First-principles data

Within DFT (LDA), AgHg$_2$InSe$_4$ (P1, #1) (remark: doubtful: it includes the strain energy of another functional's geometry) is found to have an energy relative to the I-42m order of 6.143 meV/atom. Within DFT-r2SCAN, Cu$_2$InGaTe$_4$ (Pmm2, #25) is found to have an energy relative to the I-42m order of 2.821 meV/atom. Within vdW-DF-C09, NaCuIn$_2$Se$_4$ (Ama2, #40) is found to have an energy relative to the I-42m order of 45.22 meV/atom. Au$_2$CuAlTe$_4$ (C2, #5) was studied in MS-B86bl (remark: doubtful: it includes the strain energy of another functional's geometry), where its energy relative to the I-42m order equals 6.267 meV/atom.